DFT results

Within vdW-DF, LaAu3O4 (Pm-3n, #223) is found to have a minimum optical phonon frequency ω_min at the Γ point (imaginary modes negative) of -112.4 1/cm.
MoMnRuZn (F-43m, #216) was studied in MACE-MPA-0 (machine-learned potential), where its minimum optical phonon frequency ω_min at the Γ point (imaginary modes negative) equals 143.9 1/cm.